DFT results

## TaW2CrN4 (space group P1), neutral W vacancy (site 1 of 2), 32-atom cell
HSE06 results
density of states N(E) averaged over approximately E_F ± 0.4 eV: 0.173 states/eV per atom
spin polarization near the Fermi level: -12.66 %
total spin magnetic moment of the cell: 0.303 Bohr magnetons
maximum spin magnetic moment on a single atom: 2.554 Bohr magnetons

## Co2Pd3 (space group R-3m), neutral Pd vacancy (next to 3 Co and 9 Pd), 35-atom cell
PBEsol results
density of states N(E) averaged over approximately E_F ± 0.4 eV: 1.229 states/eV per atom
spin polarization near the Fermi level: -39.98 %
total spin magnetic moment of the cell: 30.54 Bohr magnetons
maximum spin magnetic moment on a single atom: 1.899 Bohr magnetons

## MgPt2Zn2Ga2 (space group R-3m), Ni substituting for Pt, 1 in 8
r2SCAN+rVV10 results
density of states N(E) averaged over approximately E_F ± 0.4 eV: 0.252 states/eV per atom

## Y₂Pt₄Ge₃Si (space group P-4m2), neutral interstitial argon atom (Arᵢ), 30-site supercell
HSE06 results
density of states N(E) averaged over approximately E_F ± 0.4 eV: 0.270 states/eV per atom

## CuNiIrS₄ (space group Imma), aluminum at the iridium position (AlIr), 1-in-4 replacement
PBEsol results
density of states N(E) averaged over approximately E_F ± 0.4 eV: 0.470 states/eV per atom

## CaRhZn (space group C2/m)
vdW-DF-cx results
density of states N(E) averaged over approximately E_F ± 0.4 eV: 0.554 states/eV per atom

## RuCuAl₂ (space group Fm-3m), cadmium at the aluminum position (CdAl), 1-in-16 replacement
PBEsol results
density of states N(E) averaged over approximately E_F ± 0.4 eV: 0.427 states/eV per atom

## NiCuAl₂ (space group Fm-3m), gold at the copper position (AuCu), 1-in-8 replacement
rVV10 results
density of states N(E) averaged over approximately E_F ± 0.4 eV: 0.246 states/eV per atom

## Ca₂Rh₃Zn (space group R-3m), neutral antisite calcium on the zinc sublattice (CaZn), 24-site supercell
HSE12s results
density of states N(E) averaged over approximately E_F ± 0.4 eV: 0.398 states/eV per atom

## WMo₂CrN₄ (space group P-6m2), phosphorus at the nitrogen position (PN) (next to 3 Mo and 3 W), 1-in-16 replacement
r2SCAN results
density of states N(E) averaged over approximately E_F ± 0.4 eV: 0.549 states/eV per atom

## FeCoAs (space group P31m), rhodium at the cobalt position (RhCo), 1-in-9 replacement
LDA results
density of states N(E) averaged over approximately E_F ± 0.4 eV: 1.008 states/eV per atom
spin polarization near the Fermi level: -58.68 %
total spin magnetic moment of the cell: 20.54 Bohr magnetons
maximum spin magnetic moment on a single atom: 2.229 Bohr magnetons

## Ba₅SbP₂ (space group Fmmm), arsenic at the phosphorus position (AsP), 1-in-8 replacement
r2SCAN+SOC results
density of states N(E) averaged over approximately E_F ± 0.4 eV: 0.519 states/eV per atom

## SrScSb (space group P4/nmm), hafnium at the scandium position (HfSc), 1-in-8 replacement
HISS results
density of states N(E) averaged over approximately E_F ± 0.4 eV: 0.480 states/eV per atom

## Ni₄Cu₃Al₇ (space group Amm2)
PBEsol results
density of states N(E) averaged over approximately E_F ± 0.4 eV: 0.274 states/eV per atom

## Sr₂Cu (space group I4/mcm)
r2SCAN+rVV10 results
density of states N(E) averaged over approximately E_F ± 0.4 eV: 0.773 states/eV per atom

## alpha-TiAu, magnesium at the gold position (MgAu), 1-in-16 replacement
r2SCAN+SOC results
density of states N(E) averaged over approximately E_F ± 0.4 eV: 0.531 states/eV per atom

## LaCu₃Ga₄ (space group P4/mmm), neutral antisite gallium on the copper sublattice (GaCu) (8-fold site), 32-site supercell
r2SCAN+rVV10+SOC results
density of states N(E) averaged over approximately E_F ± 0.4 eV: 0.423 states/eV per atom

## ZrSnS₃Se (space group Cm), bromine at the sulfur position (BrS) (site 4 of 6), 16.7% Br substitution
rVV10 results
density of states N(E) averaged over approximately E_F ± 0.4 eV: 0.258 states/eV per atom

## IrCo6Ni5 (space group Cmmm), Pd substituting for Co (next to 4 Co, 2 Ir and 6 Ni), 1 in 18
LDA results
density of states N(E) averaged over approximately E_F ± 0.4 eV: 1.335 states/eV per atom
spin polarization near the Fermi level: -47.57 %
total spin magnetic moment of the cell: 39.37 Bohr magnetons
maximum spin magnetic moment on a single atom: 1.633 Bohr magnetons

## CaPd₃Au (space group Imma), neutral palladium vacancy defect (VPd) (next to 2 Au, 1 Ca and 6 Pd), 30-site supercell
HSE06 results
density of states N(E) averaged over approximately E_F ± 0.4 eV: 0.334 states/eV per atom

## Ag₄CuIn (space group P4/mmm), neutral silver vacancy defect (VAg) (12-fold site), 24-site supercell
LDA results
density of states N(E) averaged over approximately E_F ± 0.4 eV: 0.319 states/eV per atom

## Ta₃Nb₂C₂N₃ (space group P3m1), neutral nitrogen vacancy defect (VN) (next to 6 Ta), 40-site supercell
HSE06 results
density of states N(E) averaged over approximately E_F ± 0.4 eV: 0.359 states/eV per atom

## PtTa2Se6, neutral Se vacancy (site 1 of 3) in a sheet, 27-atom cell
r2SCAN+D3(BJ)-ATM results
density of states N(E) averaged over approximately E_F ± 0.4 eV: 0.202 states/eV per atom

## TaPdCu₄ (space group F-43m)
LDA results
remark: doubtful: the average over energy may be far from the value at the Fermi level itself, and can even change the other way
density of states N(E) averaged over approximately E_F ± 0.4 eV: 0.456 states/eV per atom

## Sc₃RuCo₂Ga₃ (space group P31m)
r2SCAN+rVV10 results
density of states N(E) averaged over approximately E_F ± 0.4 eV: 0.733 states/eV per atom
spin polarization near the Fermi level: -20.58 %
maximum spin magnetic moment on a single atom: 1.075 Bohr magnetons

## PdPt₃Si₈ (space group C2/m)
AM05 results
remark: doubtful: the k-mesh, or the interpolation on it, may be too coarse
density of states N(E) averaged over approximately E_F ± 0.4 eV: 0.332 states/eV per atom

## Pt₃Al₄ (space group C2/m)
r2SCAN results
density of states N(E) averaged over approximately E_F ± 0.4 eV: 0.286 states/eV per atom

## Y₂Pt₉Sb (space group P4/mmm), lutetium at the yttrium position (LuY), 1-in-4 replacement
r2SCAN+SOC results
density of states N(E) averaged over approximately E_F ± 0.4 eV: 0.482 states/eV per atom

## Ir5Au (space group P2/m)
r2SCAN results
density of states N(E) averaged over approximately E_F ± 0.4 eV: 1.186 states/eV per atom

## BaAu2Sn (space group P63/mmc), In substituting for Sn, 1 in 8
HSE06 results
density of states N(E) averaged over approximately E_F ± 0.4 eV: 0.392 states/eV per atom

## keithconnite (Pd₂₀Te₇)
r2SCAN+D3(BJ)-ATM results
density of states N(E) averaged over approximately E_F ± 0.4 eV: 0.427 states/eV per atom

## Cr3Si-type V₃Pt, gallium at the platinum position (Ga_Pt), 1-in-8 replacement
r2SCAN+rVV10 results
density of states N(E) averaged over approximately E_F ± 0.4 eV: 1.043 states/eV per atom